| Compound | Symmetry | System | Method | Remark | Result |
|---|---|---|---|---|---|
| titanium digermanide (TiGe2) | I4/mmm, No. 139 | - | SCAN | - | average DOS within approximately ±0.2 eV of the Fermi level 0.877 states/eV per atom; mean magnitude of the group velocity on the Fermi surface 4.512 10⁵ m/s |
| B2 ScAl | Pm-3m, No. 221 | - | PBEsol | - | average DOS within approximately ±0.2 eV of the Fermi level 0.399 states/eV per atom; mean magnitude of the group velocity on the Fermi surface 4.537 10⁵ m/s |
| Mn2SeTe | P-6m2 | +0.5% biaxial strain in the (11-20) plane | PBE | doubtful | average DOS within approximately ±0.2 eV of the Fermi level 0.085 states/eV per atom |
| Ti2NbN3 | P-3m1 | +1.5% uniaxial strain along [0001] | BLYP | - | average DOS within approximately ±0.2 eV of the Fermi level 0.495 states/eV per atom; strain-induced change in total energy 2.284 meV/atom; σ (uniaxial, tension positive) 4.715 GPa |
| Ti3Mn3InSb | Amm2 | +2.4% biaxial strain in the (001) plane, other dimensions held | AM05 | doubtful | average DOS within approximately ±0.2 eV of the Fermi level 0.907 states/eV per atom; spin polarization near the Fermi level -10.59 %; largest on-site spin moment 2.571 Bohr magnetons |
| MoRuSe2Te2 | P2/m | at 4 GPa | PBE | - | average DOS within approximately ±0.2 eV of the Fermi level 0.416 states/eV per atom |
| WTeO3Se3 | Cmm2, No. 35 | - | r²SCAN+rVV10 | - | average DOS within approximately ±0.2 eV of the Fermi level 0.581 states/eV per atom |
| silver (Ag) | Im-3m, No. 229 | - | LDA | - | average DOS within approximately ±0.2 eV of the Fermi level 0.269 states/eV per atom; mean magnitude of the group velocity on the Fermi surface 13.96 10⁵ m/s; elastic stiffness coefficient c11 126.8 GPa; elastic stiffness coefficient c12 139.3 GPa; elastic stiffness coefficient c44 78.56 GPa |
| V2Ni | Fm-3m, No. 225 | at 12 GPa | LDA | - | average DOS within approximately ±0.2 eV of the Fermi level 1.608 states/eV per atom; mean magnitude of the group velocity on the Fermi surface 2.756 10⁵ m/s |
| Mo2RuN3 | P-6m2, No. 187 | - | PBE | - | average DOS within approximately ±0.2 eV of the Fermi level 0.535 states/eV per atom |
| TiHfC2 | P4/mmm, No. 123 | - | r2SCAN | - | average DOS within approximately ±0.2 eV of the Fermi level 0.124 states/eV per atom |
| HfTaAlC | P-3m1, No. 164 | - | LDA | - | average DOS within approximately ±0.2 eV of the Fermi level 0.307 states/eV per atom |